Within PBEsol, LaCo2Pt3 (Cmmm) is found to have a net spin moment of 0.6 μB/atom.
Within HSE06, a CaCu4Zn2(101) slab (I4/mmm) (3.9 Å film) (remark: doubtful) is found to have a vacuum work function of 4.1 eV.
Within HSE06@PBE, Ga2SeS (P-3m1) is found to have a calculated minimum direct band gap of 2.143 eV.
The (11-20) surface of AgAlSe2 (P3m1) (5.6 Å film) was studied in HSE06, where its EA equals 3.7 eV.
Within HSE06, a neutral gallium monovacancy (VGa) in Ga2SiTe (I-42d) (64-atom cell) is found to have a calculated largest energy gap near the Fermi level of 0.789 eV and a calculated ε(lowest unoccupied) − ε(highest occupied) of 0.000 eV.
Within PBEsol, Cu3FeSe4 (P-43m) is found to have a density of electronic states g(E) within roughly 0.4 eV on either side of the Fermi level of 0.450 states/eV per atom and a maximum local spin moment of 2.639 μB.
A tantalum-for-neptunium substitution (TaNp) in NpP (Fm-3m) (1 in 16) was studied in MACE-MPA-0 (machine-learned potential), where its substitutional energy equals 0.5 eV.
Within vdW-DF3-opt1, a cobalt substitutional (Co(V)) in bcc V (6.25% Co) is found to have a density of electronic states g(E) within roughly 0.4 eV on either side of the Fermi level of 1.443 states/eV per atom.